Computed values

* F-terminated Si(100)-(2×1), one F per dimer atom, etch step F2(g) → F (on a further Si and a further Si) + F (on its neighbour Si), with the surface's Si-Si parted (the first reaction of F2 near the Si-Si dimer bond of (*Ge)(*Si)(*SiF)SiF; Ge in place of one of the site's Si neighbours), A = 1.18 nm² per surface cell: RPBE//r²SCAN+rVV10 (remark: not checked against measurements) pre-reaction adsorption energy, negative for a bound state 0.27 eV, reaction energy from the separated reactants to the product -5.67 eV
* hydroxylated α-cristobalite SiO₂(101) with 4.9 single silanols per nm², etch step (*NH)3SiF + CH3F(g) → (*NH)2SiF2 + *NH(CH3) (CH3F breaking the Si-N back bond; NH in place of three of the site's O neighbours), A = 1.63 nm² per surface cell: r²SCAN+rVV10 (remark: not checked against measurements) pre-reaction adsorption energy, negative for a bound state -0.39 eV, reaction energy from the separated reactants to the product -0.62 eV
* otherwise H-covered Si0.75Ge0.25(001)-2×1, reaction SiH2Cl2(g) → SiH2Cl* + Cl* (dissociative adsorption) at the two atoms of one dimer (bare Si and bare Si), 2.41 nm² cell: HSE06-D3(BJ)//r²SCAN+rVV10 with a ωB97M-V cluster correction (remark: not checked against measurements; one random arrangement of the alloy) adsorption energy prior to reaction, negative for binding -0.52 eV, reaction energy relative to the separated reactants -2.49 eV
* clean AlN(10-10) surface, reaction Al(CH3)3(g) → Al(CH3)2* + CH3* (dissociative adsorption; Al(CH3)2 goes to the N atom and CH3 to the Al atom) at two bonded surface atoms (bare Al and bare N), lateral cell area of 1.23 nm²: rev-vdW-DF2//r²SCAN+rVV10 (remark: not checked against measurements) adsorption energy prior to reaction, negative for binding -2.71 eV, reaction energy relative to the separated reactants -2.81 eV
* β-Si3N4(0001) with 6.0 NH2 and 6.0 NH per nm², etch step (*N)2(*NH)SiF + H(g) → (*N)2SiF• + *NH2 (H• breaking the Si-N back bond (to *NH), from the N side), 1.50 nm² cell: HSE06-D3(BJ)//r²SCAN+rVV10 (remark: not checked against measurements) pre-reaction adsorption energy, negative for a bound state -0.03 eV
* Si0.5Ge0.5(100)-(2×1), with one H on each dimer atom, etch step H2O2(g) → H2O (near the surface, with no covalent bond to it) + O (on the site's own Si and its neighbour Ge), with the surface's Si-Ge (the named bond) parted (the first reaction of H2O2 near the Si-Ge dimer bond of (*Ge)(*GeH)(*Si)SiH), at a site where one Si atom starts bonded to H at 1.49, Si at 2.36, Ge at 2.40, Ge at 2.45 Å, 1.22 nm² cell: r²SCAN+rVV10 (remark: not checked against measurements; one random arrangement of the alloy) pre-reaction adsorption energy, negative for a bound state -0.26 eV, reaction energy from the separated reactants to the product -4.78 eV
* bare amorphous HfO₂ surface, ligand transfer O* + SO2Cl2 → O-SO2Cl* + Cl*, which hands Cl to a top Hf atom (originally bonded to 5 O), A = 1.19 nm² per surface cell: ωB97M-V//r²SCAN+rVV10 (remark: not checked against measurements; one patch of a glass that a learned potential made) pre-reaction adsorption energy, negative for a bound state -1.13 eV, reaction energy from the separated reactants to the product -3.35 eV, reaction energy from the separated reactants to the product, at the best site found -4.22 eV
* anatase TiO₂(001) with a terminal hydroxyl coverage of 4.7 OH/nm², reaction O-H* + SiCl4 → O-SiCl3* + HCl (first ligand exchange), lateral cell area of 1.28 nm²: r²SCAN+rVV10 (remark: not checked against measurements; a more strongly bound state lies off this path) adsorption energy prior to reaction, negative for binding -0.48 eV
* otherwise H-covered Ge(001)-2×1, reaction Si2H6(g) → SiH3* + SiH3* (dissociative adsorption) at the two atoms of one dimer (bare Ge and bare Ge), 2.56 nm² cell: HSE06-D3(BJ)//r²SCAN+rVV10 (remark: not checked against measurements) adsorption energy prior to reaction, negative for binding -0.58 eV, reaction energy relative to the separated reactants -2.29 eV
* clean (111) surface of copper, etch step CH3Cl(g) → CH3 (on 3 Cu) + Cl (on 3 Cu) (CH3Cl breaking its C-Cl bond), A = 0.88 nm² per surface cell: RPBE//r²SCAN+rVV10 (remark: not checked against measurements) pre-reaction adsorption energy, negative for a bound state 0.26 eV, reaction energy from the separated reactants to the product -0.20 eV
* otherwise H-passivated 4H-SiC(000-1) surface with bilayer-high steps, reaction GeH4(g) → GeH3* + H* (dissociative adsorption; GeH3 goes to the C atom and H to the Si atom) at an atom of a step's edge and a top atom bonded to it (bare Si and bare C), lateral cell area of 2.62 nm²: r²SCAN+rVV10 (remark: not checked against measurements) adsorption energy prior to reaction, negative for binding -0.37 eV, reaction energy relative to the separated reactants -2.89 eV
* hydroxylated bixbyite In2O3(111), with 3.4 bridging OH per nm², reaction O-H* + Hf(NMe2)4 → O-Hf(NMe2)3* + HNMe2 (first ligand exchange), 1.78 nm² cell: HSE06-D3(BJ)//r²SCAN+rVV10 (remark: not checked against measurements) adsorption energy prior to reaction, negative for binding -2.28 eV, reaction energy after desorption of the gaseous product, relative to the separated reactants -1.95 eV, reaction energy from separated reactants to separated products, best site found -2.16 eV, product-complex energy relative to the separated reactants (products adsorbed, not yet desorbed) -2.22 eV, E_des (product) 0.27 eV